Computed values

Within r2SCAN, dissolved Co in HfC [Fm-3m] (rich limits set by the pure elements or spontaneous vacancies, ignoring other compounds) (remark: not checked against measurements) is found to have an equilibrium activation energy of diffusion as an interstitial, from its most stable site (Hf-rich) of 3.16 eV and an equilibrium activation energy of diffusion as an interstitial, from its most stable site (C-rich) of 3.25 eV.
An O atom (of a hydroxyl; neighbours In at 2.25 Å (which has 6 O), In at 2.26 Å (5 O), In at 2.39 Å (6 O); H at 0.988 Å; 0.99 Å from the defect) at interstitial H (charge -1; as a hydroxyl; nearest metals In at 2.6 Å, In at 2.8 Å, In at 2.8 Å, In at 2.8 Å and In at 3.2 Å) in amorphous In-Zn oxide (In:Zn = 2:1) was studied in HSE06 on r2SCAN geometries (remark: such values missed their lab check; a learned potential made the glass; it may ionize in a larger cell; metals trap two of the electrons, and in HSE06 such forms are almost never as stable as charge +1; includes a lasting rearrangement of the glass), where its quadrupole coupling C_Q of ¹⁷O equals -4.35 MHz and its field-gradient asymmetry η equals 0.38.